DFT results

molecular O2 interstitial defect in low-density a-InGaZnO4 (5.53 g/cc); HSE06 (relaxed in HSE06) (remark: a learned potential made the glass; not checked against measurements, and a related check on crystals missed); standard deviation over sites beside voids of the effective correlation energy U: 0.41 eV